electron-attachment-induced fragmentation of vapor-phase RuH2Cl into RuHCl⁻ and neutral H
functional: PBE0-D3(BJ)//ωB97X-D3(BJ)
remark: not checked against measurements; a species has a lower, rearranged form
thermochemical threshold at 0 K: 0.30 eV

H/Si(100)-(2×1) at one H per dimer atom, reaction Si-H* + SiCl4 → Si-Cl* + SiHCl3, 1.18 nm² surface unit cell
functional: rev-vdW-DF2//r2SCAN+rVV10
remark: r2SCAN+rVV10 missed its lab check on barriers
barrier height measured from the adsorbed state: 1.51 eV
TS energy relative to separated reactants: 1.22 eV

reaction Mo(PhEt)2* + O* → Mo(cyclo[C(CHCH3)CHCHCHCHCH])(PhEt)* + OH* on Mo(111), PhEt: ethylbenzene
functional: harmonic transition-state theory on optB88-vdW//rev-vdW-DF2
remark: the same calculation in rev-vdW-DF2 missed its lab check on barriers; a lower minimum lies just before the saddle
log10 of the forward reaction rate per site in s⁻¹ at unit coverages and 200 °C: 9.9
log10 of the forward reaction rate per site in s⁻¹ at unit coverages and 300 °C: 10.3
log10 of the forward reaction rate per site in s⁻¹ at unit coverages and 400 °C: 10.5

Cu (space group Fm-3m), (243) surface, unreconstructed, vicinal to (111)
functional: RPBE on rescaled PBEsol geometries
remark: not checked against measurements
surface formation energy: 1.26 J m-2
lab value: Cu (Fm-3m): mean surface energy = 1.72 J/m² (at melting point)

In-Ga-Zn oxide (amorphous, 5:1:3 metal atomic ratio), In atom (with a share of the trapped electrons; neighbours O at 2.16, 2.21, 2.33, 2.34 and 2.46 Å; nearest metal In at 2.84 Å; 3.48 Å from the defect) at interstitial H (charge -1; as a hydroxyl; nearest metals Zn at 2.5 Å, Zn at 2.6 Å, Zn at 2.6 Å, In at 2.9 Å and In at 2.9 Å)
functional: r2SCAN ΔSCF
remark: not checked against measurements; a learned potential made the glass; metals trap two of the electrons, and in HSE06 such forms are almost never as stable as charge +1; includes a lasting rearrangement of the glass; without the cell's charged background, about 0.2 eV higher per unit of positive charge
In 3d core-level shift (CLS) from the mean In binding energy in the pristine film: -0.07 eV

m-HfO2 (010) slab in vacuum (P21/c, 6 cation layers), 26 Å² surface cell, 2 O swapped for NH on each of the top and bottom faces
functional: HSE06 on r2SCAN+rVV10 geometries
remark: not checked against measurements
surface formation energy (mean of both faces, relative to the crystal and free NH3 and H2O at 0 K): 2.62 J m-2
energy with respect to the bulk monoclinic (P21/c) phase and isolated NH3 and H2O molecules at 0 K: 717.8 meV per cation
energy per O-to-NH exchange on the clean film by reaction with NH3 and loss of H2O (products minus reactants): 0.977 eV

an O vacancy with Mg in place of Hf beside it near the interface of amorphous HfO2 on amorphous In2O3, 0.0 Å into the amorphous HfO2 from interface 1
functional: HSE06
remark: one site in one model; this method missed its lab check
isotropic O-17 hyperfine coupling constant of the atom with the largest spin density, charge state +1: -74.2 MHz

(benzene)(1,3-cyclohexadiene)ruthenium adsorbed on bare W(110), coverage 0.88 per nm², intact
functional: vdW-DF2
remark: the same calculation in r2SCAN+rVV10 missed its lab check; partly dissociated, with a bond stretched by over 18%
energy of adsorption, negative when adsorption is favorable: -0.69 eV

hydrogenated amorphous silicon carbonitride (SiCN:H) with 39% H (modelled as Si36N22C28H54), reaction Si-H + H2 → Si-H + H2 of one molecule with one Si-H bond, at one 1.48 Å bond picked as typical, with the attacked Si bonded to 1 H, 1 N and 2 C, and the leaving H to 1 Si
functional: PBE0-D3(BJ) on r2SCAN+rVV10 geometries
remark: the same calculation in r2SCAN+rVV10 missed its lab check on reaction energies; the glass is a bond-switching model; an exchange, so it measures only a rearrangement of the glass
E_products − E_reactants (free molecule and empty glass as reactants, byproduct removed to the gas phase): 0.00 eV

vacancy-compensated Mg-doped Pca2₁ Hf0.5Zr0.5O2, Mg on 6.25% of cation sites and vacancies on 3.12% of O sites, (001) film, biaxial strain ε = +2%, one quasi-random cation arrangement in a Hf15Zr15Mg2O62 cell
functional: r2SCAN+rVV10
effective coordination number of magnesium: 4.9
average first-shell bond length of Mg: 2.083 Å
effective coordination number of hafnium: 6.5
average first-shell bond length of Hf: 2.135 Å
effective coordination number of zirconium: 6.5
average first-shell bond length of Zr: 2.152 Å

interstitial N2 in a-InGaZnO with In:Ga:Zn = 2:1:1, relative to gas-phase N2 with the Fermi level at the bottom of the conduction band, in the configuration beside a void that for defect charge 0 is molecular N2, one nitrogen atom bonded to no metal and the other to zinc at 2.43 Å
functional: DD-PBE0
remark: a learned potential made the glass; not checked against measurements; without dispersion; one site in one model
E_form, charge state 0: 0.52 eV

gaseous bis(cyclopentadienyl)osmium (OsCp2), Os atom (bonded to 10 C), isolated molecular species
functional: r2SCAN ΔSCF on r2SCAN+rVV10 geometries
remark: its lab check passed, but lacked some of these elements; its calibration, in a metal, may not carry over; less sure for a transition metal in a compound
Os 4f7/2 CEBE (vs. vacuum, calibrated to one measured line): 55.98 eV

the aqueous cleavage of the Si-O bond of Si(OH)2F-OH by HF with H3O⁺, 3 further explicit waters, etchant at 1 mol/L, its parts already together, associative path
functional: ωB97M-V/SMD//B3LYP-D4
remark: this method missed its lab check
E_elec(RC) rel. to isolated reactants: -42.8 kJ mol⁻¹
ΔE_el(separated reactants → TS1, Si–F formation + H transfer): -25.8 kJ mol⁻¹
electronic energy of INT1 (adduct) relative to the isolated reactants: -61.5 kJ mol⁻¹
ΔE_elec of the H-transfer transition state TS2 vs. separated reactants: -44.3 kJ mol⁻¹
electronic energy change on forming the second intermediate (an adduct) from the isolated reactants: -69.1 kJ mol⁻¹
electronic energy of the third saddle point (Si-O breaking) relative to the separated-reactant limit: -48.0 kJ mol⁻¹

a free-standing (0001) film of 8 cation layers cut from α (corundum, R-3c) Al2O3, indexed on a 4.8 × 4.8 × 13.0 Å cell, bare
functional: r2SCAN+rVV10
remark: not checked against measurements
effective coordination number in cation layer 1 from the surface, averaged over both faces: 4.3
effective coordination number in cation layer 2 from the surface, averaged over both faces: 5.9
effective coordination number in cation layer 3 from the surface, averaged over both faces: 5.8
effective coordination number in cation layer 4 from the surface, averaged over both faces: 5.8

am-InGaZnO4 with a surface OH concentration of 6.9 per nm², C atom (in C10H31N5Ta; bonded to 3 H and N; one of 10 alike) of reacted Ta(NMe2)5 (turned into C10H31N5Ta (with H from the slab, on Ga and O)), areal coverage of 0.86 per square nanometer
functional: HSE06 ΔSCF on r2SCAN+rVV10 geometries
remark: not checked against measurements; one small patch, and a learned potential made the glass; the surface is metastable, as it has a lower form; other products may be lower
core-level C 1s binding-energy shift (relative to C bonded to 3 H and N in gaseous Ta(NMe2)5): 0.08 eV

wurtzite-type GaN with scandium substituted on 16.7% of the cation sites, +3% biaxially strained (0001) film, disorder represented by a single Ga40Sc8N48 SQS, concerted polarization flip through the flat-layered hexagonal structure
functional: LDA
remark: the same calculation in r2SCAN+rVV10 missed its lab check; real films switch at far lower fields
homogeneous-switching coercive field from the path's steepest slope, forward: 24.5 MV/cm
ideal coercive field from the steepest point of the switching energy profile, backward: 24.5 MV/cm

In-Ga-Zn oxide (amorphous, 3:2:1 metal atomic ratio), In atom (bonded to 5 O; 2.56 Å from the defect) at an O vacancy holding one H (charge +1; as H on metal; the missing O was bonded to 2 In and 2 Ga; nearest metals In at 2.0 Å, Ga at 2.3 Å, In at 2.3 Å, Ga at 2.4 Å and In at 2.9 Å)
functional: r²SCAN
remark: such values missed their lab check, which had only other elements; a learned potential made the glass
C_Q(¹¹⁵In): 70 MHz
asymmetry parameter η of the electric field gradient tensor: 0.45

gas-phase reaction Ta(NEt)(OH)3 → Ta(NEt)(OH)2 + OH
functional: a collision-limit estimate on r2SCAN-D4//PBE0-D3(BJ)
remark: not checked against measurements
log10(k∞,max/s⁻¹) at 200 °C: -38.0
log10(k∞,max/s⁻¹) at 300 °C: -28.2
log10(k∞,max/s⁻¹) at 400 °C: -21.3

O vacancy near the amorphous La2O3/amorphous SiO2 interface, 0.5 Å into the amorphous La2O3 from interface 1, total charge +2, reaction: H in the O vacancy + H on a nearby anion → the vacancy + H2
functional: HISS
remark: one path at one site in one model; more than one step, with one saddle converged; not checked against measurements
forward reaction barrier: 3.81 eV

isolated Ti⁰–Os⁰ atom pair, lowest state found, referenced to the free atoms
functional: scalar-relativistic MP2
remark: not checked against measurements
E_int at R = 0.4 Å: 4277.0 eV
E_int at R = 0.45 Å: 2989.8 eV
E_int at R = 0.5 Å: 2146.1 eV
E_int at R = 0.6 Å: 1174.2 eV
E_int at R = 0.7 Å: 660.0 eV
E_int at R = 0.8 Å: 372.2 eV

Sc_Al substitutional defect at the 180° DW on (21-30) in wz-AlN, kinked IDB* (one kink per 2½ cells) advancing by kink motion, +4% biaxial strain in the plane normal to the polar axis, defect charge 0, wall area per defect 83 Å²
functional: r2SCAN on r2SCAN+rVV10 geometries
remark: not checked against measurements
energy of attraction between the defect and the domain wall (negative if they repel): 0.150 eV
absolute domain-to-domain energy difference of the defect: 0.000 eV

4H-SiC, interstitial aluminum atom, 4H polytype, +3 charge state, defect concentration 1×10²⁰ cm⁻³, free-carrier scattering neglected, directionally averaged
functional: r2SCAN + T-matrix and Boltzmann transport
remark: this method missed its lab check on dopants that give free carriers; the defect's scattering is probably a little low
lattice thermal conductivity κ_L at 200 K: 502 W/m-K
lattice thermal conductivity κ_L at 400 K: 179 W/m-K
lattice thermal conductivity κ_L at 600 K: 113 W/m-K

a free-standing (001) film of 8 cation layers cut from polar orthorhombic (Pca21) ZrO2, polar axis c, with 1 × (F⁻ added on the positive face and O replaced by F on the negative face) per 27 Å² cell
functional: HSE06 on r2SCAN+rVV10 geometries
remark: not checked against measurements; rough, as the bare film leaves this phase
ΔE_rxn per surface charge pair for bare slab + HF → modified slab + H2O: -1.281 eV

Ni-Al compound Ni5Al3 (space group #65), O substituting for Ni in an off-center position, Ni(4h), setting with a < b
functional: r²SCAN
relaxation volume in a 192-site supercell: 3.0 Å³
separation between the defect atom and its nearest Al neighbour: 1.82 Å
displacement of the O defect atom from its site center: 1.19 Å
Bader net charge of the oxygen atom forming the defect: -1.75 e